Simulation summary

formula & case & method & remark & result \\
\hline
Ge–O bond cleavage in Ge(OGeH$_3$)(OH)$_2$-OGeH$_3$ (a cluster model of GeO$_2$) by H$_2$O$_2$ in aqueous solution with the reagent's O–O bond left intact & 3 further explicit waters, etchant at 1 mol/L, associative path & ωB97M-V/SMD//B3LYP-D4 & this method missed its lab check & ΔE$_{elec}$ of TS1 (Ge–O formation, H transfer) vs. separated reactants -2.6 kJ/mol; ΔE$_{el}$ (separated reactants → INT1 adduct) -12.6 kJ/mol; electronic energy of TS2 (H transfer) relative to the separated reactants -5.7 kJ/mol; electronic energy of TS3 (Ge-O bond cleavage) relative to the separated reactants -20.5 kJ/mol \\
wet-etch step in which aqueous F⁻ breaks the Si-O bond of the SiO$_2$ cluster model SiF$_3$-OSiH$_3$ & 6 further explicit waters, etchant at 1 mol/L, associative path & ωB97M-V/SMD//B3LYP-D4 & this method missed its lab check; no saddle was found, so a constrained structure stands in for it & electronic energy of the first transition state (Si-F bond formation) relative to the separated reactants -31.6 kJ/mol \\
breaking of the germanium–germanium bond in Ge(GeH$_3$)$_3$-GeH$_3$ (a molecular model of germanium) by the OH⁻ anion with the N(CH$_3$)$_4$⁺ cation in water & 3 further explicit waters, etchant at 1 mol/L, its parts already together, direct path with no adduct & ωB97M-V/SMD//B3LYP-D4 & this method missed its lab check; no saddle was found, so a constrained structure stands in for it & electronic energy of the first transition state relative to the separated reactants (Ge-O forms and Ge-Ge breaks) 30.5 kJ/mol \\
the aqueous cleavage of the Si-Br bond of Si(SiH3)3-Br (a cluster model of silicon after a halogen's etch) by HF2⁻ & 1 further explicit water, etchant at 1 mol/L, associative path & ωB97M-V/SMD//B3LYP-D4 & this method missed its lab check; no saddle was found, so a constrained structure stands in for it; with so few waters the separated reactants lie too high, so the etchant seems too reactive & electronic energy of the first transition state (Si-F bond formation) relative to the separated reactants -24.5 kJ/mol; ΔE$_{elec}$ of the Si–Br bond-breaking transition state TS2 vs. separated reactants -72.3 kJ/mol \\
H$_3$PO$_4$-assisted hydrolysis of the Si–N bond of SiF$_2$-NH in the SiF$_2$NH(SiH$_2$NH)$_2$ ring (a silicon nitride cluster model) in aqueous solution & 3 further explicit waters, etchant at 1 mol/L, associative path & ωB97M-V/SMD//B3LYP-D4 & this method missed its lab check; the vibrations don't confirm a saddle & electronic energy of the first transition state (Si-O bond formation) relative to the separated reactants -30.6 kJ/mol \\
aqueous cleavage of the Ga-N bond of [Ga(OH)3-NH2]⁻ (a cluster model of GaN in an alkali) by F⁻ & 3 further explicit waters, etchant at 1 mol/L, a path on which the metal first binds the new group & ωB97M-V/SMD//B3LYP-D4 & this method missed its lab check; continuum solvation is poor at so high a charge; includes the metal's uptake of water; the metal may hold too few waters & electronic energy of the first transition state (Ga-F bond formation) relative to the separated reactants -45.1 kJ/mol \\
the aqueous oxidation of the Si-Si bond of Si(SiH3)2F-SiH3 (a cluster model of silicon) by ClO⁻ & 3 further explicit waters, etchant at 1 mol/L, multistep oxidation & ωB97M-V/SMD//B3LYP-D4 & this method missed its lab check; no saddle was found, so a constrained structure stands in for it & electronic energy of the first transition state (Si-O bond formation) relative to the separated reactants -34.1 kJ/mol \\
Si–O bond cleavage in SiH$_2$(OSiH$_3$)–OSiH$_3$ (hydrogen silsesquioxane cluster model) by F⁻ in aqueous solution & 3 further explicit waters, etchant at 1 mol/L, associative path & ωB97M-V/SMD//B3LYP-D4 & this method missed its lab check; no saddle was found, so a constrained structure stands in for it & electronic energy of the first transition state (Si-F bond formation) relative to the separated reactants -16.1 kJ/mol; ΔE$_{elec}$ of the Si–O bond-breaking transition state TS2 vs. separated reactants 0.3 kJ/mol \\